Simulation summary

crystal  case  functional  energy relative to the unstrained cell [meV/atom]  shear stress [GPa]
cubic lead difluoride  shear strain of +3% between the [110] and [001] directions  MACE-MPA-0 (machine-learned potential)  1.114  0.657